formula, theory, formation energy [eV per atom]
CrB-type BNb, MS2, -0.77
inverse Heusler CoFe2Ga, r2SCAN0, -0.13